Calculated properties

Crystal & Symmetry & System & Functional & Remark & Result \\
\hline
cubic Zr6PtZn & Pm-3, #200 & - & GGA-PBEsol & - & density of states within about 0.2 eV of the Fermi level 1.271 states/eV per atom; shear modulus (Hill average) 38.79 GPa; Young's modulus (Hill average) 105.2 GPa; elastic constant C11 206.0 GPa; elastic constant C12 79.50 GPa; elastic constant C44 27.65 GPa \\
tetragonal Ti2AlCu & P4/mmm, #123 & - & DFT-LDA & - & density of states within about 0.2 eV of the Fermi level 1.177 states/eV per atom; mean Fermi velocity 2.963 10⁵ m/s \\
ZrPt8 & I4/mmm & - & HISS & - & density of states within about 0.2 eV of the Fermi level 0.674 states/eV per atom \\
orthorhombic Sn6TeSe3 & Amm2, #38 & - & rVV10 & - & density of states within about 0.2 eV of the Fermi level 0.367 states/eV per atom \\
tetragonal Rh5Ni & P4/mmm, #123 & uniaxial ε_[001] = +2%, ε_⊥ = 0 & r2SCAN-L & - & density of states within about 0.2 eV of the Fermi level 1.580 states/eV per atom; energy relative to the unstrained cell 5.348 meV/atom; uniaxial stress, positive in tension 6.587 GPa \\
rhombohedral VZrCN & R-3m, #166 & - & GGA-PBEsol & - & density of states within about 0.2 eV of the Fermi level 0.474 states/eV per atom; shear modulus (Hill average) 153.5 GPa; Young's modulus (Hill average) 389.3 GPa; elastic constant C11 497.1 GPa; elastic constant C12 154.1 GPa; elastic constant C13 187.7 GPa \\
monoclinic TaW2S4 & C2/m, #12 & cell parameters taken from VW2S4 & HSE & - & density of states within about 0.2 eV of the Fermi level 0.203 states/eV per atom \\
NiAuAg2 & R3m & - & HISS & - & density of states within about 0.2 eV of the Fermi level 0.262 states/eV per atom; spin polarisation near the Fermi level -14.57 %; largest spin moment on one atom 1.262 μB \\
PrAuSi & P63mc & - & PBEsol+U & doubtful: the run may have ended in a false, metastable or unconverged electronic or spin state & density of states within about 0.2 eV of the Fermi level 1.405 states/eV per atom; spin polarisation near the Fermi level 81.91 %; largest spin moment on one atom 2.319 μB \\
hexagonal NbIrGa & P-62m, #189 & - & MS2 & - & density of states within about 0.2 eV of the Fermi level 0.365 states/eV per atom \\
tetragonal ZrCu2Ga & P4/mmm, #123 & - & TPSS & - & density of states within about 0.2 eV of the Fermi level 0.840 states/eV per atom; mean Fermi velocity 3.720 10⁵ m/s \\
Mn4Co3Ni & P4/mmm & - & AM05 & - & density of states within about 0.2 eV of the Fermi level 0.871 states/eV per atom; spin polarisation near the Fermi level 65.63 %; largest spin moment on one atom 3.202 μB \\